Decohesion at a (111) layer of beryllium atoms substituting for aluminum in Al in No. 225 (Γ_Be = 3.63 nm⁻² (1 per 4 primitive 2D cells), cell charge q = 0, cleaved between atomic planes spaced by 2.30 Å) was studied in r2SCAN meta-GGA (remark: this method missed its lab check), where its change in the relaxed work of separation per Be atom (its segregation energy from the crystal to the new surface, negative if it embrittles) equals 0.17 eV and its relative change in the relaxed work of separation (from the pure crystal's) equals 5.4 %. Within PBEsol (partly with r²SCAN force constants) + T-matrix and Boltzmann transport, Pb$_\text{In}$ in cubic InP in No. 216 (defects of charge +1 at 1 × 10²⁰ cm⁻³, no scattering by free electrons or holes) (remark: the same calculation in r2SCAN missed its lab check on dopants that give free carriers; the defect's scattering is probably a little low) is found to have a reduction of the lattice thermal conductivity at 300 K of 52 % and an added thermal resistivity at 300 K of 21 m K/kW. The reaction [C5H7O2]* + MoCl5 → Cl* + [C5H7O2]MoCl4 at a full inhibitor layer of acetylacetone (enol) (bound by Hacac + NH2* → C5H7O2* + NH3; 3.4 per nm²) on amorphous Si$_{3}$N$_{4}$ with 4.3 NH$_{2}$ and 4.3 NH per 100 Å² of surface (1.16 nm² supercell) was studied in HSE06-D3(BJ)//r²SCAN+rVV10 (remark: not checked against measurements; a higher saddle may lie on the way; from a constrained structure, not a true saddle; its edge-sharing tetrahedra may be unusually reactive; one patch of a glass that a learned potential made; the slab has a lower form), where its transition-state energy (relative to the separated reactants) equals 2.84 eV and its activation barrier (from the adsorbed state) equals 4.29 eV. Within r²SCAN+rVV10//rev-vdW-DF2, CH3C adsorbed on Al/Sc-terminated Al3Sc(111) (remark: the same calculation in rev-vdW-DF2 missed its lab check) is found to have a formation energy (against CH4(g) and H2(g)) of 2.21 eV. A Zn atom (bonded to 5 O; 3.41 Å from the defect) at interstitial H (charge -1; as a hydroxyl; nearest metals Zn at 2.3 Å, Zn at 2.5 Å, In at 2.6 Å, In at 2.6 Å and In at 2.9 Å) in a-In–Ga–Zn–O with cation ratio In:Ga:Zn = 3:1:2 was studied in LAK on r²SCAN geometries (remark: such values missed their lab check; a learned potential made the glass; it may ionize in a larger cell; metals trap two of the electrons, and in HSE06 such forms are almost never as stable as charge +1), where its quadrupole coupling C_Q of ⁶⁷Zn equals -23.0 MHz. Within r²SCAN ΔSCF on r²SCAN+rVV10 geometries, an O atom (in a molecule with no bond to the surface; bonded to C; accepting 2 H bonds from O) of intact adsorbed MeCHO on non-crystalline SiO$_{2}$ carrying 4.1 OH per nm² of surface (adsorbed at an areal density of 0.69/nm²) (remark: its lab check passed, but had no case like this; one small patch, and a learned potential made the glass; the surface is metastable, as it has a lower form; at best metastable, as a reacted form is lower; less sure, as electrons probably drifted into a level that the hole pulls down) is found to have a core-level O 1s binding energy (from the vacuum level of the adsorbate-free surface, calibrated to one measured line) of 539.04 eV, a core-level O 1s binding-energy shift (relative to the substrate's own line) of 0.83 eV and a final-state (screening) part of the O 1s shift (relative to the substrate's own line) of 0.04 eV. the wet-etch step in which aqueous HF$_{2}$⁻ breaks the Si-N bond of the SiCN cluster model Si(CH$_{3}$)$_{2}$(NH$_{2}$)-NHSiH$_{3}$ (microsolvated by 3 extra waters, 1 mol/L etchant, associative route, not the most favorable path found) was studied in LC-ωPBE-D3(BJ)/SMD//B3LYP-D4 (remark: this method missed its lab check; ωB97M-V's Si-N barriers are far below those from measured etch rates), where its Gibbs energy barrier at 25 °C (largest rise from the reactants or any minimum reached first) equals 83.3 kJ/mol. Within r²SCAN+rVV10, a free-standing (010) slab of polar orthorhombic (Pca21) ZrO$_{2}$ with 6 cation layers (polar along c, each face carrying 1 NH$_{3}$ per 27 Å² surface cell) (remark: not checked against measurements) is found to have an effective coordination number in cation layer 1 (counted from the surface, mean of both faces) of 6.0, an effective coordination number in cation layer 2 (counted from the surface, mean of both faces) of 6.8 and an effective coordination number in cation layer 3 (counted from the surface, mean of both faces) of 6.8. the gas-phase ion-pair process e⁻ + WCl$_{4}$(NH$_{2}$) → WCl$_{4}$⁺ + NH$_{2}$⁻ + e⁻ was studied in PBE0-D3(BJ)//ωB97X-D3(BJ) (remark: not checked against measurements), where its thermochemical threshold energy at 0 K equals 10.64 eV. the gas-phase reaction CH3C(O)OH + Si(NH2)4 → NH3 + Si(NH2)3(OC(O)(CH3)) (second reactant: a molecular model of an amino group; surface modeled: silicon nitride) was studied in transition-state theory with Eckart tunneling on ωB97M-V//ωB97X-D3(BJ) (remark: not checked against measurements; overstated, as the saddle lies below the reactants), where its log10 of the reaction probability per collision (100 °C, high-pressure limit) equals -3.4, its log10 of the reaction probability per collision (200 °C, high-pressure limit) equals -3.9, its log10 of the reaction probability per collision (300 °C, high-pressure limit) equals -4.2 and its log10 of the reaction probability per collision (400 °C, high-pressure limit) equals -4.5. A7 P in No. 166 (relaxed using the r2SCAN functional) was studied in HSE06 hybrid DFT (remark: without dispersion, so weakly bound layers or chains may lie too far apart), where its ballistic conductance per area (across the (0001) plane) equals 0.133 ×10¹⁵ S/m², its ballistic conductance per area (across the (10-10) plane) equals 0.154 ×10¹⁵ S/m², its ballistic conductance per area (across the (11-20) plane) equals 0.158 ×10¹⁵ S/m² and its ballistic conductance per area (across the (10-11) plane) equals 0.156 ×10¹⁵ S/m². Va$_\text{Ga}$ in β-Ga$_{2}$O$_{3}$ (Ga site in a shell of 4 O, mean radius 1.84 Å, charge states 0 and -1 with net moments of 1 μB and 2 μB respectively, the 0 state being metastable) was studied in DD-r²SCAN (remark: one charge is never the lowest (negative U); may be a broken-symmetry spin state; the host also self-traps holes; from an extrapolated curve; such barriers missed their lab check, and real ones can be far lower), where its classical capture barrier from the configuration-coordinate curves (hole capture at charge -1) equals 0.14 eV. Within ωB97M-V/SMD//B3LYP-D4, In-O bond breaking by HF(aq) plus H$_{3}$O⁺(aq) in In$_{2}$O$_{3}$ modeled as an In(OH)$_{2}$(H$_{2}$O)-OIn(OH)$_{2}$(H$_{2}$O) cluster (extra explicit H2O: 3, etchant: 1 mol/L, preassociated, pathway: metal binds incoming ligand first) (remark: this method missed its lab check; the metal has fewer neighbors than in many solids, so may react far more easily than its film; the metal may hold too few waters; ωB97M-V's barriers on metals are below measured ones; forms with a further bridge, which can be much lower, were left out) is found to have a Gibbs energy barrier at 25 °C (largest rise from the reactants or any minimum reached first) of 64.6 kJ/mol and a log10 of the Eyring rate per bond in s⁻¹ (25 °C, 1 mol/L of preassociated etchant) of 1.5. Within ωB97M-V//ωB97X-D3(BJ), the gas-phase dissociation ZnH(NEtMe)⁺ → Zn(NEtMe)⁺ + H (remark: not checked against measurements) is found to have a dissociation energy at 0 K of 3.28 eV. Within PBE0-D3(BJ), the gas-phase reaction SeH(NCO) → Se + HNCO (remark: not checked against measurements; the products need a change of spin) is found to have an activation enthalpy at 298 K (one step) of 171.9 kJ/mol and an activation entropy at 298 K and 1 bar (one step) of 0 J/(mol K). Within optB88-vdW//r²SCAN+rVV10, bis(ethylcyclopentadienyl)ruthenium adsorbed on a full inhibitor layer of diethyl sulfide (bound by Et2S → C2H5S* + C2H5*; 2.5 per nm²), less one molecule per cell, on clean (0001) surface of ruthenium (1.57 nm² supercell) (remark: not checked against measurements; the inhibitors move aside, over an unknown barrier) is found to have a molecular adsorption energy (negative if bound) of -0.87 eV. Within r2SCAN meta-GGA, TaN in No. 187 (isostructural with WC) is found to have a lattice constant a of 2.936 Å and a lattice constant c of 2.885 Å. the third transition state in the aqueous cleavage of the Si-O bond of Si(OSi(OH)3)(OH)2-OSi(OH)3 (a cluster model of SiO2) by HF (3 further explicit waters, etchant at 1 mol/L, associative path; at this point: Si-O breaks) was studied in ωB97M-V/SMD//B3LYP-D4, where its Si-O Wiberg bond order (bond to the leaving group) equals 0.20, its intrinsic atomic orbital charge on the central Si equals 1.97 e and its intrinsic atomic orbital charge on the leaving O equals -0.88 e. Within r²SCAN+rVV10, SiH3(NMe2) adsorbed on hydroxylated wurtzite ZnO(0001), with 5.6 bridging OH per nm² (intact molecule, surface coverage 0.92 nm^-2) (remark: not checked against measurements; the slab has an unscreened polarization field; a bond of the surface opens) is found to have an adsorption energy (negative if bound) of -1.84 eV. An O atom (bonded to 1 In, 2 Ga and 1 Zn; 2.90 Å from the defect) at an O vacancy (charge +2; the missing O was bonded to 1 In, 1 Ga and 1 Zn; nearest metals Zn at 2.0 Å, Ga at 2.3 Å, In at 2.5 Å, Ga at 3.1 Å and Ga at 3.3 Å) in amorphous InGaZnO$_{4}$ was studied in LAK on r²SCAN geometries (remark: such values missed their lab check; a learned potential made the glass), where its quadrupole coupling C_Q of ¹⁷O equals -3.37 MHz. The reaction SiH2CH3* + H* → SiH2* + CH4(g) (elimination from an adsorbed fragment; the group's CH3 leaves with the other site's H) at two bonded surface atoms (Si-SiH2CH3 and Si-H) on otherwise passivated Si(110):H surface (1.25 nm² supercell) was studied in transition-state theory on r²SCAN+rVV10 (remark: not checked against measurements), where its log10 of the rate constant of crossing the barrier in s⁻¹ (400 °C) equals -7.5, its log10 of the rate constant of crossing the barrier in s⁻¹ (600 °C) equals -2.6, its log10 of the rate constant of crossing the barrier in s⁻¹ (800 °C) equals 0.4 and its log10 of the rate constant of crossing the barrier in s⁻¹ (1000 °C) equals 2.5. Within r2SCAN meta-GGA, the (N$_\text{i}$–P$_\text{Si}$) defect complex in 4H-SiC in No. 186 (4H polytype, charge 0, on the Si site with 4 C at 1.89 to 1.90 Å, atom: C with 1 N at 1.42 Å and 3 Si at 1.84 to 1.85 Å, 1.4 Å from the defect) is found to have a Bader charge of C (ground state) of -1.61 e and a change in the Bader charge of C (from the perfect crystal) of 1.12 e. Within r²SCAN+rVV10, the reaction Si3H8(g) + H* → SiH3* + Si2H6(g) (exchange with a surface group; the molecule's Si atom gives one of its own H atoms to the leaving group, and takes the surface's) at a surface Ge atom next to Ge on H-covered Si(001)-2×1 (2.36 nm² cell) (remark: not checked against measurements) is found to have an activation barrier (from the adsorbed state) of 1.91 eV, a transition-state energy (relative to the separated reactants) of 1.48 eV, a reverse barrier (from the adsorbed products) of 2.07 eV and an overall barrier (largest rise from any state to a later one, desorption included) of 1.91 eV. Within r²SCAN-D4//ωB97X-D3(BJ), the reaction ZrS$_{2}$(g) + e⁻ → ZrS(g) + S⁻(g) (remark: not checked against measurements; a ground state's spin is unsure) is found to have a thermochemical threshold energy at 0 K of 3.07 eV. Within PW6B95-D3(BJ)//ωB97X-D3(BJ), the gas-phase formation of SiCl(CH$_{3}$)$_{2}$(OCH$_{3}$) and CH$_{4}$ from SiCl(CH$_{3}$)$_{3}$ and CH$_{3}$OH by protonolysis is found to have a reaction enthalpy at 298 K of -113.1 kJ/mol. O diffusion toward the bulk at the Si-terminated NbSi$_{2}$(10$\bar{1}$2) surface (4.9 O/nm² (5/cell), weakest-bound adatom, surface → subsurface (≤ 2.15 Å deep), most stable site of each, rest on the surface) was studied in r²SCAN+rVV10 on rescaled rev-vdW-DF2 geometries (remark: not checked against measurements; a lower route may have been missed; the saddle leads to a state with another adatom moved), where its overall barrier (without zero-point energy) equals 2.06 eV. Within r²SCAN + T-matrix and Boltzmann transport, P$_\text{N}$ in wurtzite AlN (charge state +1, 1 unpaired electron, free-carrier scattering neglected, directionally averaged) (remark: this method missed its lab check on dopants that give free carriers; the defect's scattering is probably a little low; leaves out scattering by the defect's spin or reorientation) is found to have a lattice thermal conductivity at 300 K (1e17 defects/cm³) of 342 W/(m K), a lattice thermal conductivity at 300 K (1e18 defects/cm³) of 325 W/(m K), a lattice thermal conductivity at 300 K (1e19 defects/cm³) of 245 W/(m K), a lattice thermal conductivity at 300 K (1e20 defects/cm³) of 113 W/(m K) and a lattice thermal conductivity at 300 K (1e21 defects/cm³) of 37.3 W/(m K). A Ga atom (neighbours O at 1.79, 1.84 and 1.85 Å; H at 1.60 Å; nearest metal Ga at 2.83 Å; 1.6 Å from the defect) at interstitial H (charge -1; as H on metal; nearest metals Ga at 1.6 Å, Zn at 1.8 Å, Ga at 2.9 Å, Ga at 3.2 Å and Zn at 3.2 Å) in amorphous Ga-Zn oxide (Ga:Zn = 2:1) was studied in r2SCAN meta-GGA (remark: not checked against measurements; a learned potential made the glass; usually not the lowest form at this charge; includes a lasting rearrangement of the glass; without the cell's charged background, about 0.2 eV higher per unit of positive charge; with the core hole its sign may differ), where its initial-state Ga 1s binding-energy shift (relative to its element's mean in the defect-free film) equals 0.34 eV and its initial-state Ga 1s binding-energy shift (relative to the same atom without the defect) equals 0.13 eV. Within DFT (PBEsol), Si at the Σ9 symmetric tilt boundary with GB plane (221) and tilt axis [1$\bar{1}$0] in bcc Mo (Γ = 1/0.89 atoms/nm²) (remark: the same calculation in r2SCAN missed its lab check) is found to have a segregation energy from a substitutional site in bulk Mo (negative if bound) (most stable site) of -1.24 eV. gaseous Fe(CO)5 (name: pentacarbonyliron) was studied in ωB97M-V without VV10//ωB97X-D3(BJ) (remark: not checked against measurements), where its mean static electronic polarizability equals 15.2 Å³. the gas-phase dissociative electron attachment e⁻ + TiMeCl3 → TiMeCl2⁻ + Cl was studied in ωB97M-V//ωB97X-D3(BJ) (remark: not checked against measurements; unsure, as CCSD(T) disagrees), where its thermochemical threshold energy at 0 K equals 2.41 eV. O-site N in amorphous In-Zn mixed oxide ([In]:[Zn] = 2:1) (O site, d(O–In) = 2.07, 2.15, 2.23, 2.52 Å in the pristine structure) was studied in r2SCAN meta-GGA (remark: a learned potential made the glass; not checked against measurements, and a related check on crystals missed; a single hole may be bound too weakly; one site in one model), where its transition level below conduction band (+1/0) equals -0.12 eV, its transition level below conduction band (0/-1) equals 0.15 eV, its transition level above valence band (+1/0) equals 1.05 eV and its transition level above valence band (0/-1) equals 0.77 eV.